Calculated properties

- HfNb5MoN7 (space group I4mm): DFT-r2SCAN volume 10.8 Å³/atom
- In2BiS (space group P4/mmm): DFT-HSE06 lowest optical phonon frequency at Γ (imaginary shown as negative) -98.87 cm^-1
- Ba2Pd4AuSb3 (space group P-4m2): r2SCAN+SOC N(E) within ~0.2 eV of E_F 0.486 states/eV per atom
- La4NiO8 (space group Cmmm), under uniaxial strain of +1% in the [001] direction, other dimensions fixed: HSEsol theoretical direct band gap 2.073 eV
- C4H4Cl2 (space group P-1), pressurized to 4.5 GPa: HSE06+D3 theoretical band gap E_g 3.06 eV
- AsSe2 (space group C2/m): PET-MAD-S 1.6+D3(BJ) (machine-learned potential) volume 25.1 Å³/atom
- WRh3 (space group P63/mmc): r2SCAN+rVV10 N(E) within ~0.2 eV of E_F 0.720 states/eV per atom
- Mg2Ge3 (space group Pnnm): PET-OMAD-S (machine-learned potential) (remark: without LO-TO splitting) highest phonon wavenumber at q = 0 (without LO–TO splitting) 262 cm^-1
- Hf2ZrGeO8 (space group Cmmm): DFT-r2SCAN volume 11.7 Å³/atom
- Cd2ZnS2Te (space group P3m1): DFT (LDA) (remark: without LO-TO splitting) highest phonon wavenumber at q = 0 (without LO–TO splitting) 321 cm^-1
- AuAg (space group Pm-3m): PET-OMat-S (machine-learned potential) total-energy difference E − E_I41/amd 32.09 meV per atom
- Ca2Pt2Al (space group Immm), +1.5% uniaxial strain along [001]: DFT-r2SCAN volume 21.5 Å³/atom
- AgNiAl2 (space group Pmma): PET-OMat-S (machine-learned potential) volume 14.7 Å³/atom
- plattnerite (plumbic oxide), +4.5% [001]/[110] shear strain: MS1 E_strained − E_unstrained 3.763 meV per atom, τ_shear 1.858 GPa
- BaSrGa2F10 (space group Imm2): SG4 theoretical band gap E_g 5.07 eV
- Ag7Cu (space group Pmmm): DFT (LDA) theoretical band gap E_g 0.00 eV
- SnSbTe3 (space group R-3), keeping the SnBiTe3 lattice: PBEsol+D3 theoretical band gap E_g 0.00 eV
- HfSnPtS6 (space group P-31c): rev-vdW-DF2 (remark: doubtful) effective mass of electrons 1.41 m0
- Ti4SiC2N3 (space group R3m): DFT (LDA) theoretical band gap E_g 0.00 eV
- Sc2RuAu (space group Fm-3m): vdW-DF-C09 N(E) within ~0.2 eV of E_F 0.555 states/eV per atom, average Fermi velocity 5.846 10⁵ m/s, polycrystalline shear modulus in the Voigt-Reuss-Hill approximation 40.27 GPa, modulus of elasticity (Hill average) 111.0 GPa, C11 179.0 GPa, C12 139.0 GPa
- La2GeBr2 (space group R-3m): r2SCAN+D3(BJ) formation energy -1.86 eV/atom
- CaAgGa3 (space group I-4m2): DFT-r2SCAN bulk modulus 66 GPa
- WC-type molybdenum monocarbide, ε_biax = -0.75% in the (0001) plane: mBEEF volume 10.1 Å³/atom
- Mn7Fe (space group Fm-3m): MACE-MPA-0 (machine-learned potential) (remark: without LO-TO splitting) highest phonon wavenumber at q = 0 (without LO–TO splitting) 110 cm^-1
- NbRu5PtAl5 (space group I-4m2): MS0 N(E) within ~0.4 eV of E_F 0.366 states/eV per atom
- Sc3Cu2Hg (space group P4/mmm): DFT-r2SCAN N(E) within ~0.2 eV of E_F 0.612 states/eV per atom
- C20H16Br4FeS8Se8 (space group P-1), +1% strain applied along the [010] axis: rVV10 N(E) within ~0.4 eV of E_F 0.125 states/eV per atom, DOS spin polarization near E_F -41.83 %, largest local magnetic moment (spin contribution) 3.596 μ_B
- KScIn2Br6 (space group R3), R3-ordered, unlike-pair fraction 70%: DFT-HSE06 mass density 3.519 g/cm³, average nearest-neighbor distance ⟨d_NN⟩ 2.844 Å, lattice parameter a 8.009 Å, c-axis lattice parameter 40.42 Å
- NaBaHgBi (space group F-43m): PET-OMAD-S (machine-learned potential) formation energy -0.61 eV/atom
- Ru4PtGa5 (space group P4/mmm): HISS N(E) within ~0.2 eV of E_F 0.336 states/eV per atom
- Gd4BiSbS4 (space group P4/mmm): optB86b-vdW+U net spin moment 2.81 μ_B/atom
- cobalt(II) niobate (CoNb2O6) (space group P42/mnm): DFT-r2SCAN (remark: doubtful) effective mass of electrons 1.73 m0